Simulation summary

Formula & Symmetry & System & Theory & Remark & Result \\
\hline
a-In–Ga–Zn–O with cation ratio In:Ga:Zn = 1:2:1 & - & Zn atom (with a share of the trapped electrons; neighbours O at 1.97, 2.11 and 2.15 Å; nearest metal Ga at 2.58 Å; 1.71 Å from the defect) at an O vacancy holding one H (charge -1; as H on metal; the missing O was bonded to 1 In, 1 Ga and 1 Zn; nearest metals Ga at 1.6 Å, Zn at 1.7 Å, In at 2.5 Å, Zn at 3.2 Å and Ga at 3.2 Å) & HSE06 ΔSCF on r²SCAN geometries & not checked against measurements; a learned potential made the glass; metals trap two of the electrons, and in HSE06 such forms are almost never as stable as charge +1; without the cell's charged background, about 0.2 eV higher per unit of positive charge & Zn 2p core-level shift (CLS) from the mean Zn binding energy in the pristine film -0.24 eV \\
a-Ga-Zn-O (cation ratio Ga:Zn = 1:2) & - & Zn atom (neighbours O at 1.97, 2.02, 2.13 and 2.24 Å; H at 1.64 Å; nearest metal Zn at 2.57 Å; 1.64 Å from the defect) at interstitial H (charge -1; as H on metal; nearest metals Zn at 1.6 Å, Zn at 1.7 Å, Zn at 2.3 Å, Zn at 2.5 Å and Ga at 2.9 Å) & HSE06 ΔSCF on r²SCAN geometries & not checked against measurements; a learned potential made the glass; usually not the lowest form at this charge; without the cell's charged background, about 0.2 eV higher per unit of positive charge & Zn 2p core-level shift (CLS) from the mean Zn binding energy in the pristine film -0.18 eV \\
a-In-Zn-O (cation ratio In:Zn = 1:5) & - & Zn atom (neighbours O at 1.92, 1.95 and 1.98 Å; H at 1.76 Å; nearest metal Zn at 2.73 Å; 1.76 Å from the defect) at an O vacancy holding one H (charge +1; as H on metal; the missing O was bonded to 4 Zn; nearest metals Zn at 1.9 Å, Zn at 2.0 Å, Zn at 2.0 Å, Zn at 2.6 Å and In at 3.0 Å) & LAK ΔSCF on r²SCAN geometries & not checked against measurements; a learned potential made the glass; without the cell's charged background, about 0.2 eV higher per unit of positive charge & Zn 2p core-level shift (CLS) from the mean Zn binding energy in the pristine film 0.34 eV \\
a-In–Ga–Zn–O with cation ratio In:Ga:Zn = 5:1:6 & - & Zn atom (neighbours O at 1.90, 1.94 and 1.99 Å; H at 1.81 Å; nearest metal Zn at 2.88 Å; 1.74 Å from the defect) at an O vacancy holding one H (charge +1; as H on metal; the missing O was bonded to 2 In and 2 Zn; nearest metals Zn at 1.7 Å, In at 2.0 Å, In at 2.6 Å, Zn at 2.8 Å and Zn at 3.0 Å) & HSE06 ΔSCF on r²SCAN geometries & not checked against measurements; a learned potential made the glass; without the cell's charged background, about 0.2 eV higher per unit of positive charge & Zn 2p core-level shift (CLS) from the mean Zn binding energy in the pristine film 0.27 eV \\
a-In–Ga–Zn–O with cation ratio In:Ga:Zn = 1:1:4 & - & Zn atom (neighbours O at 1.95, 2.00, 2.00 and 2.13 Å; H at 1.86 Å; nearest metal Zn at 2.95 Å; 1.86 Å from the defect) at interstitial H (charge -1; as H on metal; nearest metals Zn at 1.9 Å, In at 1.9 Å, Zn at 2.2 Å, Zn at 2.5 Å and Zn at 3.2 Å) & LAK ΔSCF on r²SCAN geometries & not checked against measurements; a learned potential made the glass; usually not the lowest form at this charge; includes a lasting rearrangement of the glass; without the cell's charged background, about 0.2 eV higher per unit of positive charge & Zn 2p core-level shift (CLS) from the mean Zn binding energy in the pristine film -0.25 eV \\
Al₂O₃ on InGa₃Zn₂O₈ (both amorphous) & - & Zn atom (bonded to 4 O at 1.88 to 2.22 Å; 2.3 Å from the defect's centre; 1.5 Å into the amorphous InGa3Zn2O8 from the interface) at interstitial H (charge +1; 0.9 Å into the amorphous InGa3Zn2O8 from the interface) in a stack & r²SCAN ΔSCF on HSE06 geometries & atoms' shifts narrowly missed their lab check; one small model of the interface & EB(Zn 2p, with defect) − EB(Zn 2p, same atom without defect) 0.67 eV \\
a-In-Zn-O (cation ratio In:Zn = 2:1) & - & Zn atom (neighbours O at 1.88, 1.91 and 2.01 Å; H at 1.93 Å; nearest metal In at 3.14 Å; 1.93 Å from the defect) at an O vacancy holding one H (charge +1; as H on metal; the missing O was bonded to 3 In and 1 Zn; nearest metals Zn at 2.0 Å, In at 2.1 Å, In at 2.2 Å, In at 2.8 Å and In at 3.5 Å) & HSE06 ΔSCF on r²SCAN geometries & not checked against measurements; a learned potential made the glass; without the cell's charged background, about 0.2 eV higher per unit of positive charge & Zn 2p core-level shift (CLS) from the mean Zn binding energy in the pristine film 0.38 eV \\
a-In-Zn-O (cation ratio In:Zn = 1:2) & - & Zn atom (with a share of the trapped electrons; neighbours O at 1.96, 1.99 and 2.02 Å; nearest metal Zn at 2.49 Å; 4.01 Å from the defect) at interstitial H (charge -1; as a hydroxyl; nearest metals Zn at 2.5 Å, Zn at 2.6 Å, Zn at 2.6 Å, In at 2.7 Å and In at 2.7 Å) & r²SCAN ΔSCF & not checked against measurements; a learned potential made the glass; it may ionize in a larger cell; metals trap two of the electrons, and in HSE06 such forms are almost never as stable as charge +1; includes a lasting rearrangement of the glass; without the cell's charged background, about 0.2 eV higher per unit of positive charge & Zn 2p core-level shift (CLS) from the mean Zn binding energy in the pristine film -0.24 eV \\
amorphous Ga-Zn oxide (Ga:Zn = 5:1) & - & Zn atom (neighbours O at 1.91, 1.95, 1.99 and 2.03 Å; nearest metal Ga at 2.83 Å; 2.49 Å from the defect) at an O vacancy (charge +2; the missing O was bonded to 2 Ga and 1 Zn; nearest metals Ga at 2.0 Å, Ga at 2.1 Å, Zn at 2.5 Å, Ga at 3.6 Å and Zn at 3.7 Å) & LAK ΔSCF on r²SCAN geometries & not checked against measurements; a learned potential made the glass; without the cell's charged background, about 0.2 eV higher per unit of positive charge & Zn 2p core-level shift (CLS) from the mean Zn binding energy in the pristine film 0.56 eV \\
a-In–Ga–Zn–O with cation ratio In:Ga:Zn = 1:3:6 & - & Zn atom (neighbours O at 1.83, 1.88 and 1.89 Å; nearest metal Zn at 2.99 Å; 2.62 Å from the defect) at an O vacancy (charge +2; the missing O was bonded to 4 Zn; nearest metals Zn at 2.1 Å, Zn at 2.6 Å, Zn at 2.8 Å, Zn at 2.9 Å and Ga at 3.5 Å) & LAK ΔSCF on r²SCAN geometries & not checked against measurements; a learned potential made the glass; without the cell's charged background, about 0.2 eV higher per unit of positive charge & Zn 2p core-level shift (CLS) from the mean Zn binding energy in the pristine film 0.70 eV \\
amorphous In-Ga-Zn oxide (In:Ga:Zn = 1:1:2) & - & Zn atom (neighbours O at 1.98, 2.00, 2.02 and 2.02 Å; nearest metal Zn at 2.91 Å), defect-free, quenched sample 8 & HSE06 ΔSCF on r²SCAN geometries & not checked against measurements; a learned potential made the glass & Zn 2p core-level shift (CLS) from the mean Zn binding energy in the pristine film 0.40 eV \\
HfO₂ on InGaZn₄O₇ (both amorphous) & - & Zn atom (bonded to 4 O at 1.93 to 2.03 Å; 2.7 Å from the defect's centre; 0.3 Å into the amorphous HfO2 from the interface) at an O vacancy (charge +2; 2.0 Å into the amorphous InGaZn4O7 from the interface) in a stack & HSE06 ΔSCF & atoms' shifts narrowly missed their lab check; one small model of the interface; includes a wider rearrangement of the stack; atoms move off their sites & EB(Zn 2p, with defect) − EB(Zn 2p, same atom without defect) 0.42 eV \\
a-Ga-Zn-O (cation ratio Ga:Zn = 1:5) & - & Zn atom (neighbours O at 1.75 and 1.76 Å; nearest metal Zn at 2.78 Å; 2.42 Å from the defect) at an O vacancy (charge +2; the missing O was bonded to 4 Zn; nearest metals Zn at 2.3 Å, Zn at 2.4 Å, Zn at 2.6 Å, Zn at 3.3 Å and Zn at 3.4 Å) & r²SCAN ΔSCF & not checked against measurements; a learned potential made the glass; without the cell's charged background, about 0.2 eV higher per unit of positive charge & Zn 2p core-level shift (CLS) from the mean Zn binding energy in the pristine film 1.94 eV \\
a-In-Zn-O (cation ratio In:Zn = 1:1) & - & Zn atom (with a share of the trapped electrons; neighbours O at 1.98 and 1.98 Å; H at 1.67 Å; nearest metal In at 2.57 Å; 1.53 Å from the defect) at an O vacancy with one H 2.0 Å away (charge -1; as H on metal; the missing O was bonded to 3 In and 1 Zn; the metals nearest to the vacant site are Zn at 1.5 Å, In at 2.0 Å, In at 2.3 Å, In at 2.8 Å and In at 3.0 Å) & HSE06 ΔSCF on r²SCAN geometries & not checked against measurements; a learned potential made the glass; it may ionize in a larger cell; metals trap two of the electrons, and in HSE06 such forms are almost never as stable as charge +1; without the cell's charged background, about 0.2 eV higher per unit of positive charge & Zn 2p core-level shift (CLS) from the mean Zn binding energy in the pristine film 0.35 eV \\
CuAu-I ordered In₀.₅Ga₀.₅As & No. 115 & pair made of a zinc substitutional on gallium and a hydrogen interstitial defect, In and Ga in alternate (001) planes (the real alloy is mostly random), charge 0, atom: Zn with 3 As at 2.39 to 2.42 Å, part of the defect & PBEsol ΔSCF on r²SCAN geometries & such values missed their lab check, which had only other elements; one k-point can split like atoms by about 0.3 eV & Zn 2p core-level shift with respect to Zn_Ga in the -1 charge state 0.63 eV \\
a-In–Ga–Zn–O with cation ratio In:Ga:Zn = 1:3:2 & - & Zn atom (with a share of the trapped electrons; neighbours O at 1.97, 2.04 and 2.13 Å; nearest metal In at 2.57 Å; 2.4 Å from the defect) at interstitial H (charge -1; as a hydroxyl; nearest metals Zn at 2.4 Å, Zn at 2.4 Å, Zn at 2.4 Å, Ga at 2.6 Å and In at 2.7 Å) & r²SCAN ΔSCF & not checked against measurements; a learned potential made the glass; metals trap two of the electrons, and in HSE06 such forms are almost never as stable as charge +1; includes a lasting rearrangement of the glass; without the cell's charged background, about 0.2 eV higher per unit of positive charge & Zn 2p core-level shift (CLS) from the mean Zn binding energy in the pristine film -0.41 eV \\
a-In–Ga–Zn–O with cation ratio In:Ga:Zn = 2:1:1 & - & metal with a share of the trapped electrons at an O vacancy holding one H (charge -1; with two electrons trapped on metals) & LAK ΔSCF on r²SCAN geometries & not checked against measurements; a learned potential made the glass; without the cell's charged background, about 0.2 eV higher per unit of positive charge; most sites may ionize in a larger cell; some sites aren't minima in HSE06; some sites include a lasting rearrangement of the glass; most sites are probably less stable than at charge +1 & Zn 2p BE shift vs. the defect-free film's Zn mean (average of 5 Zn sites) 0.16 eV; lower end of the range of Zn 2p binding-energy shifts ΔEb at 5 Zn sites (zero at the Zn mean of the film without defects) -0.28 eV; Zn 2p core-level binding energy shift relative to the Zn average in the defect-free film (maximum over 5 sites where the atom is Zn) 0.39 eV \\
SiO₂ on InGaZnO₄ (both amorphous) & - & Zn atom (bonded to 4 O at 1.92 to 2.07 Å; 2.4 Å from the defect's centre; 6.1 Å into the amorphous InGaZnO4 from the other interface) at an O vacancy with added H (charge +3; 6.3 Å into the amorphous InGaZnO4 from the interface) in a stack & r²SCAN ΔSCF on HSE06 geometries & atoms' shifts narrowly missed their lab check; one small model of the interface; includes a wider rearrangement of the stack; an unsure alignment; atoms move off their sites; the passivant doesn't stay bonded at the defect & EB(Zn 2p, with defect) − EB(Zn 2p, same atom without defect) 1.07 eV \\
a-Ga-Zn-O (cation ratio Ga:Zn = 1:1) & - & Zn atom (neighbours O at 1.91, 1.92, 2.11 and 2.11 Å; nearest metal Ga at 2.77 Å), defect-free, melt-quenched sample 4 & r²SCAN ΔSCF & not checked against measurements; a learned potential made the glass & Zn 2p core-level shift (CLS) from the mean Zn binding energy in the pristine film 1.06 eV \\
a-In–Ga–Zn–O with cation ratio In:Ga:Zn = 3:2:1 & - & Zn atom (neighbours O at 1.91, 1.91 and 2.09 Å; H at 1.64 Å; nearest metal Zn at 3.05 Å; 1.64 Å from the defect) at interstitial H (charge -1; as H on metal; nearest metals Zn at 1.6 Å, In at 1.9 Å, In at 2.8 Å, Ga at 3.1 Å and In at 3.4 Å) & r²SCAN ΔSCF & not checked against measurements; a learned potential made the glass; usually not the lowest form at this charge; includes a lasting rearrangement of the glass; without the cell's charged background, about 0.2 eV higher per unit of positive charge & Zn 2p core-level shift (CLS) from the mean Zn binding energy in the pristine film -0.03 eV \\